We ran r²SCAN on calcium yttrium oxide (CaY2O4) (space group Pnma) (T = 300 K) and found that its single-grain lattice thermal conductivity κl (a axis, 100 nm grain) is 1.8 W/mK, its lattice thermal conductivity κL of an individual 100 nm crystallite along the b axis is 4.1 W/mK and its κL ∥ c (within one 100 nm grain) is 1.7 W/mK.
We ran HSE06 on Mg 2p3/2 core-level photoemission in magnesium cadmium sulfide (Mg2CdS3) (space group Fdd2) and found that its binding energy relative to the valence band maximum is 48.45 eV.
We ran r2SCAN+rVV10 and r2SCAN on Ba2ZnSbAs (space group P2_1/m) and found that its frequency of the most intense IR-active phonon is 135 cm^-1, its infrared intensity IIR of the strongest IR-active phonon is 318 km/mol, its sum of IR intensities is 1194 km/mol and its highest polar LO phonon frequency is 267 cm^-1.
When BaMgAsF (space group P4/nmm) (T = 300 K) is calculated with r²SCAN, the median speed of the phonons responsible for heat conduction along the easiest heat-flow direction is 1.5 km s⁻¹ and the median heat-carrier lifetime in the most thermally conductive direction is 8.9 ps.